- orthorhombic ZnAl₂O₄ [#63]: HSE06 calculated band-gap energy 5.53 eV
- rhombohedral Hf₂NbMo₃ [#166]: HSEsol+SOC calculated band-gap energy 0.00 eV
- rhombohedral Lu₂C₃N₆ [#167], using the Sc₂C₃N₆ cell parameters: PBEsol lowest zone-center optical phonon frequency (negative if imaginary) -41.30 cm⁻¹
- hexagonal ScNi₆P₄ [#187]: rVV10 cell volume per atom 12.3 Å^3/atom
- tetragonal K₂Ba₂BiSb [#115], under biaxial strain of -2.25% in the (100) plane, other dimensions fixed: PBEsol E_strain 6.948 meV/atom, mean biaxial stress (tension positive) -1.127 GPa
- tetragonal CoFe₈ [#139]: PET-OMat-S (machine-learned potential) (remark: without LO-TO splitting) highest phonon wavenumber at q = 0 (without LO–TO splitting) 240 cm⁻¹
- Au3Cu [I4/mmm], +2.4% biaxial strain in the (100) plane: r²SCAN density of states within about 0.2 eV of the Fermi energy 0.257 states/eV per atom, mean Fermi speed 11.91 10⁵ m/s, E_strain 1.339 meV/atom, mean biaxial stress (tension positive) 0.591 GPa
- monoclinic Ag₂HgSiOTe₃ [#8]: PBEsol Debye temperature from elastic constants 138.4 K